DFT results

| Compound | Symmetry | Method | Plasma frequency [eV] | Rms Fermi velocity [×10⁵ m/s] | Resistivity times mean free path [×10⁻¹⁶ Ω m²] | Lowest plasma frequency [eV] | Highest plasma frequency [eV] | Resistivity times mean free path along best axis [×10⁻¹⁶ Ω m²] |
|---|---|---|---|---|---|---|---|---|
| NaV3Br8 | R-3m | r2SCAN+U+rVV10 | 0.47 | 0.88 | 210 | 0.47 | 0.48 | 189 |